Computed values

tetragonal strontium titanium trioxide, complex formed by a H interstitial defect and a Ti vacancy, charge -3, atom: Ti with 6 O at 1.78 to 2.06 Å, 3.9 Å from the defect | r2SCAN meta-GGA | ground-state Bader charge of Ti 2.24 e | Bader charge difference Δq of Ti (defective minus pristine crystal) -0.05 e
a free-standing (111) film of 5 cation layers cut from polar orthorhombic (Pca21) ZrO2, polar axis c, 1×2 cell, with 3 × (F⁻ added on the positive face and O replaced by F on the negative face) per 92 Å² cell | r2SCAN on r2SCAN+rVV10 geometries (remark: not checked against measurements) | energy of the uncleaved crystal above the bulk monoclinic phase (space group P21/c) 50.0 meV per cation | ΔE_vac (P+ surface minus P− surface) 0.38 eV
aqueous conversion of [FeCl4]⁻ (tetrahedral, sextet) to [FeCl4(H2O)]⁻ (trigonal bipyramidal, sextet), balanced by liquid water | ωB97M-V/SMD//B3LYP-D4 with no outer waters (remark: not checked against measurements) | standard Gibbs energy change at 25 °C 24.3 kJ/mol
gas-phase dissociative ionization e⁻ + InMe2(NSi2H6) → InMe(NSi2H6)⁺ + CH3 + 2 e⁻ | ωB97M-V//ωB97X-D3(BJ) (remark: not checked against measurements) | 0 K thermochemical limit for the reaction 9.07 eV
amorphous InGaZnO4, O atom (bonded to 2 In and 2 Zn; 3.17 Å from the defect) at an O vacancy holding two H (charge 0; as two H on metals; the missing O was bonded to 3 In and 1 Zn; nearest metals Zn at 1.9 Å, In at 2.2 Å, In at 2.2 Å, In at 2.3 Å and Zn at 3.0 Å) | r2SCAN meta-GGA (remark: not checked against measurements; a learned potential made the glass; with the core hole its sign may differ) | initial-state O 1s core-level binding energy shift relative to the O average in the defect-free film 0.01 eV | ΔEB(O 1s, initial state) with respect to the same site in the defect-free cell 0.09 eV
surface reaction Mo(C6H6)(NH3)(ads) → Mo(NH3)(ads) + C6H6(ads) on Mo/N-terminated β-Mo2N(001) | rev-vdW-DF2 (remark: this method missed its lab check; close to its periodic image, so may depend on the cell's size) | barrier height from the adsorbed reactant to the transition state 0.77 eV
CH3C(O)NC(a) → CH3CO(a) + CN(a) on the copper (111) surface | RPBE//rev-vdW-DF2 (remark: not checked against measurements) | surface reaction energy ΔE, each adsorbate in its own cell 0.48 eV
Ru atom inserted into amorphous TaN, relaxed from the largest voids, mean over sites | r2SCAN meta-GGA (remark: not checked against measurements; a learned potential made the glass) | E_sol vs. bulk Ru 0.78 eV